DFT results

We ran transition-state theory on rev-vdW-DF2//r2SCAN+rVV10 on the reaction N-H* + Ru(cymene)(chd) → N-Ru(cymene)(chd·H)* (Ru(cymene)(chd) = (1,3-cyclohexadiene)(p-cymene)ruthenium) at a full inhibitor layer of acetic acid (bound by AcOH + NH2* → C2H3O2* + NH3; 4.3 per nm²) on amorphous Si3N4 with 4.3×10¹⁴ cm⁻² NH2 and 4.3×10¹⁴ cm⁻² NH (1.16 nm² cell, gas at 10 Pa) (remark: not checked against measurements; a spectator ligand has slipped on or left its metal; its edge-sharing tetrahedra may be unusually reactive; one patch of a glass that a learned potential made; the slab has a lower form; with estimated vibrations) and found that its Ea(from adsorbed state, 250 °C) in the Arrhenius rate law is 2.94 eV, its lg(k/s⁻¹) for the reaction starting from the adsorbed state, 250 °C is -14.1, its log10 of the back-reaction rate constant in s⁻¹ at 250 °C is 6.1 and its log10(forward TOF / s⁻¹) at 250 °C, without the back reaction is -21.8.

When a Ti atom (bonded to 6 N at 2.07 to 2.16 Å; 4.3 Å into the electrode from the electrode's outer plane) in a stack of TiN(001)/a-ZrO2/TiN(001) stack with 5.2 extra O atoms per nm² is calculated with PBEsol ΔSCF on r2SCAN geometries (remark: atoms' shifts narrowly missed their lab check; one small model of the interface), the titanium 2p3/2 photoelectron binding energy Eb below the Fermi level, calibrated to one experimental reference line is 455.52 eV, the ΔEB(Ti 2p) relative to the mean line inside the electrode is -0.01 eV, the Ti 2p core-level shift in the initial-state approximation, referenced to the mean line inside the electrode is -0.01 eV and the final-state relaxation contribution to the Ti 2p binding-energy shift with respect to the average line inside the electrode is 0.00 eV.

We ran B2GP-PLYP-D3(BJ)//ωB97X-D3(BJ) on the gas-phase ion-pair formation e⁻ + GeH2(AsH3) → GeH2⁻ + AsH3⁺ + e⁻ (remark: not checked against measurements) and found that its thermochemical reaction threshold ΔE(0 K) is 9.36 eV.

When interstitial Au in α-quartz SiO2 (space group P3221) (in the lowest form on its migration path) is calculated with r2SCAN (remark: a rival form or path lies close; not checked against measurements), the lowest of the three principal elastic dipole components, charge +1, Fermi level pinned to the VBM (positive = lattice dilation) is 3.0 eV, the intermediate principal value of the elastic dipole tensor (positive = expansive) for charge state +1, Fermi level at the VBM is 3.7 eV and the maximum eigenvalue of the elastic dipole tensor Pij for q = +1 and EF = E_VBM (positive = expansive) is 7.2 eV.

When gaseous WOCl3 (name: trichlorooxotungsten) is calculated with ωB97X-D3(BJ), the zero-point energy EZP is 0.186 eV, the lowest harmonic frequency is 66 cm^-1 and the highest harmonic frequency ω_max is 1088 cm^-1.

We ran PBE0-D3(BJ)//ωB97X-D3(BJ) on the reaction FeF(CO)2(g) + e⁻ → FeF(CO)(g) + CO⁺(g) + 2e⁻ (remark: not checked against measurements; a ground state's spin is unsure) and found that its thermochemical reaction threshold ΔE(0 K) is 14.85 eV.

We ran r2SCAN+rVV10 on the polar Pca2₁ phase of HfO2 with 12.5 cat.% Ti (stress-free, one quasi-random Hf28Ti4O64 cell, uniform polarization reversal with oxygen crossing the cation planes, through Pbcm) (remark: not checked against measurements) and found that its switching barrier Eb is 134.8 meV per formula unit, its energy of the switched state referenced to the as-built state, dopants staying on the same sites is -0.2 meV per formula unit and its half of the polarisation reversal 2P_s along the c-axis is 69.5 μC cm⁻².

We ran HSE06-D3(BJ) on r2SCAN+rVV10 geometries on one H2S molecule on free-standing monolayer h-BN with a triangular nine-atom hole (six B and three N) whose 9 rim atoms each carry one H (remark: r2SCAN+rVV10 missed its lab check on the few such cases measured; partly strain, at r2SCAN+rVV10's lattice constant) and found that its potential energy at the permeation saddle point relative to infinite gas–sheet separation is 0.023 eV and its energy barrier Eb for crossing the membrane from the physisorption well is 0.39 eV.

When Ag_3 on clean TiC(100) (unreacted with the surface) is calculated with RPBE (remark: the same calculation in r2SCAN+rVV10 missed its lab check), the energy of the heaped or upright form less the flat-lying form is -0.34 eV.

We ran LAK on r2SCAN geometries on an O atom (bonded to 1 In, 1 Ga and 2 Zn at 1.89 to 2.21 Å) in a-InGaZnO (In:Ga:Zn = 2:1:2) (defect-free, quenched sample 2) (remark: such values missed their lab check; a learned potential made the glass) and found that its nuclear quadrupole coupling constant C_Q of ¹⁷O is 2.12 MHz.

We ran rev-vdW-DF2//r2SCAN+rVV10 on the reaction Si2H6(g) → Si2H5* + H* (dissociative adsorption) at the two atoms of one dimer (bare Ge and bare Ge) on Si0.5Ge0.5 (001) 2x1, clean, fully strained to Si, in-plane strain −2.0% (2.36 nm² cell) (remark: r2SCAN+rVV10 missed its lab check on barriers; one random arrangement of the alloy) and found that its activation barrier relative to the adsorbed state is 0.64 eV, its ETS relative to separated reactants is 0.09 eV, its reverse barrier is 1.58 eV and its Ea,overall (largest energy increase from any state to a later one) is 0.64 eV.

We ran DD-PBE0 on HSE06 geometries on Ti on Si's site next to a vacancy of C in 4H-SiC (space group P63mc) (4H polytype, charge -1, spin 1/2, on the hexagonal site of C and the quasi-cubic site of Si, about Cs symmetry, nucleus: Si with 4 C at 1.88 to 1.89 Å, 5.18 Å from the atom with the most spin, mean of 2 alike) and found that its integrated spin magnetization in the atom's Voronoi volume is 0.019 electrons.

We ran r2SCAN on a Pt(i) center in gallium mononitride (charge 0) and found that its QTAIM charge of a single N atom 2.9 Å away from the defect centre is -1.57 e, its QTAIM charge of a single Ga atom 3.1 Å away from the defect centre is 1.61 e, its QTAIM charge of a single N atom 3.2 Å away from the defect centre is -1.58 e, its average partial charge from Bader analysis of 3 nitrogen atoms 3.4 Å away from the defect center is -1.60 e, its QTAIM charge of a single N atom 3.5 Å away from the defect centre is -1.60 e and its QTAIM charge of a single Ga atom 3.7 Å away from the defect centre is 1.63 e.

We ran RPBE + harmonic transition-state theory on rescaled r2SCAN geometries and vibrations on N hopping between interstitial positions in platinum dialuminide (space group Fm-3m, no. 225) (under 1 bar each of NH3 and H2, as if the solution stayed dilute and no compound formed) (remark: not checked against measurements; a lower, broken-up form of the interstitial isn't counted) and found that its base-10 logarithm of the permeability in atoms per meter per second at 100 °C is -9.4, its base-10 logarithm of the permeability in atoms per meter per second at 400 °C is 5.5 and its base-10 logarithm of the permeability in atoms per meter per second at 800 °C is 12.7.

We ran HSE06-D3(BJ)//r2SCAN+rVV10 on the etch step (*Ge)(*Si)(*SiH)SiF + HF(g) → (*Si)(*SiH)SiF2 + *GeH (HF breaking the Si-Ge back bond; Ge in place of one of the site's Si neighbours) on Si(100)-(2×1):H with one H on each dimer atom (1.18 nm² cell) (remark: not checked against measurements) and found that its E_ads before reaction (negative = bound) is -0.32 eV and its E(product) − E(separated reactants) is -0.50 eV.

We ran rev-vdW-DF2//r2SCAN+rVV10 on the reaction CBr4(g) → CBr3* + Br* (dissociative adsorption; CBr3 goes to the As atom and Br to the Ga atom) at the two atoms of one dimer (bare Ga and bare As) on c(4×4)α reconstruction of clean GaAs(001) (the dimer is the middle one of its block, 1.28 nm² cell) (remark: r2SCAN+rVV10 missed its lab check on barriers) and found that its activation barrier relative to the adsorbed state is 0.27 eV, its ETS relative to separated reactants is -0.44 eV, its reverse barrier is 1.39 eV and its Ea,overall (largest energy increase from any state to a later one) is 0.27 eV.

When the gas-phase dissociation PCl2(SMe)⁻ → PCl2 + SMe⁻ is calculated with ωB97M-V//ωB97X-D3(BJ) (remark: not checked against measurements), the dissociation energy at 0 K is 1.99 eV.

We ran transition-state theory on rev-vdW-DF2//r2SCAN+rVV10 on the reaction [C4H7O]* + Mo(cht)(CO)3 → [C4H7O]Mo(cht)(CO)2* + CO (Mo(cht)(CO)3 = tricarbonyl(cycloheptatriene)molybdenum) at a full inhibitor layer of butanal (bound by butanal → C4H7O* + ½ H2; 5.9 per nm²), less one molecule per cell, on pristine Mo(110) (1.54 nm² cell, gas at 10 Pa) (remark: not checked against measurements; a spectator ligand has slipped on or left its metal; an unconfirmed saddle; with estimated vibrations) and found that its log₁₀ of the net reaction rate per surface site (s⁻¹) at 150 °C, side reactions ignored is -32.9, its log₁₀ of the net reaction rate per surface site (s⁻¹) at 250 °C, side reactions ignored is -27.5 and its log₁₀ of the net reaction rate per surface site (s⁻¹) at 350 °C, side reactions ignored is -23.7.

When the loss of Br⁻ from SiHFBrI on gas-phase electron attachment to leave neutral SiHFI is calculated with CCSD(T)//ωB97X-D3(BJ) (remark: not checked against measurements), the thermochemical reaction threshold ΔE(0 K) is 0.71 eV.

When a substitutional fluorine impurity (F_O) in amorphous In-Ga-Zn-O of composition In:Ga:Zn = 1:2:1 (at an O site originally bonded to Zn at 1.87 Å, Zn at 1.91 Å, In at 1.99 Å, Fermi level at the conduction band minimum, against ½F2 and ½O2) is calculated with r2SCAN (remark: a learned potential made the glass; not checked against measurements; one site in one model), the E_form, charge state +1 is -0.86 eV.

When the Y(Zr)-H(i) complex in ordered Hf0.5Zr0.5O2 (space group Pc, no. 7) (polar orthorhombic phase, Hf and Zr in alternate (001) planes, charge -2, C1 symmetry) is calculated with HSE06 at r2SCAN's lattice, the defect bond length d_H-Hf from a single-k-point calculation in the 96-site supercell is 2.014 Å.

We ran r2SCAN on an O atom (neighbours Zn at 1.95 Å (which has 5 O), In at 2.05 Å (5 O), In at 2.05 Å (5 O); 2.61 Å from the defect) at an O vacancy holding one H (charge +1; as H on metal; the missing O was bonded to 3 In; nearest metals In at 2.0 Å, In at 2.3 Å, In at 2.5 Å, Zn at 3.6 Å and In at 3.7 Å) in a-InGaZnO (In:Ga:Zn = 3:1:2) (remark: not checked against measurements; a learned potential made the glass; without the cell's charged background, about 0.2 eV higher per unit of positive charge; with the core hole its sign may differ) and found that its O 1s XPS binding energy shift (initial-state approximation) referenced to the mean of all O sites in the defect-free film is -0.76 eV and its ΔEB(O 1s, initial state) with respect to the same site in the defect-free cell is -0.67 eV.

We ran RPBE on r2SCAN+rVV10 geometries on one Mo atom on free-standing pristine monolayer 1H-WSe2, at 2% biaxial tension (remark: not checked against measurements; the top is a crossing of two electronic states; assumes that the spin changes freely) and found that its Eb for penetration through the sheet, from the most stable site is 1.76 eV.

When a sliding parallel H-MoTe2 bilayer (initial stacking AbA BcB, final stacking AbA CaC) (under a vertical pressure of 8 GPa, sites lettered from the bottom, anions in capitals) is calculated with LDA (remark: the same calculation in r2SCAN+rVV10 missed its lab check), the shear soliton width (Frenkel-Kontorova model) is 1.54 nm.